alpha-cristobalite SiO₂ (101) surface carrying 4.9 × 10¹⁴ single silanols/cm², band of the O-H stretch of hydrogen-bonded OH bonded to Si (the 3rd highest in wavenumber of 3 such; one mode per cell) at the reacting site after the step O-SiMe3* + Sn(NMe2)4 → O-Sn(NMe2)3* + SiMe3(NMe2) (earlier: SiMe3(NMe2) binds at O-H and loses NMe2 as HNMe2), A_cell = 1.6 nm² / r2SCAN+rVV10 (remark: the product may have lower forms) / avg. bond length (stretching bonds): 1.004 angstrom / Cartesian harmonic force constant k coupling the two atoms along their bond: 30.9 eV/Å² / H-bond contact distance between H and N: 1.70 angstrom